Computed values

Q: What does rev-vdW-DF2 give for 4L-WS2 with an AbA–BcB–CaC–AbA stacking sequence (sites lettered from the bottom, anions in capitals, doped by two symmetric gates, carriers at 300 K, atoms held fixed) (remark: not checked against measurements; rough if the carriers fill a light pocket)?
A: The Fermi level minus the valence band maximum with 3×10¹³ holes per cm² is -93 meV, the Fermi level minus the valence band maximum with 1×10¹³ holes per cm² is -23 meV, the Fermi level minus the valence band maximum with 0.3×10¹³ holes per cm² is 20 meV, the Fermi level minus the conduction band minimum with 0.3×10¹³ electrons per cm² is -77 meV, the Fermi level minus the conduction band minimum with 1×10¹³ electrons per cm² is -44 meV and the Fermi level minus the conduction band minimum with 3×10¹³ electrons per cm² is -11 meV.

Q: What does LDA give for a 4-layer stack of WSe2 in AbA BcB CaC AbA stacking (sites lettered from the bottom, anions in capitals, doped by two symmetric gates, carriers at 300 K, atoms held fixed) (remark: not checked against measurements; rough if the carriers fill a light pocket)?
A: The Fermi level minus the valence band maximum with 3×10¹³ holes per cm² is -71 meV, the Fermi level minus the valence band maximum with 1×10¹³ holes per cm² is -14 meV, the Fermi level minus the valence band maximum with 0.3×10¹³ holes per cm² is 27 meV, the Fermi level minus the conduction band minimum with 0.3×10¹³ electrons per cm² is -63 meV, the Fermi level minus the conduction band minimum with 1×10¹³ electrons per cm² is -29 meV and the Fermi level minus the conduction band minimum with 3×10¹³ electrons per cm² is 8 meV.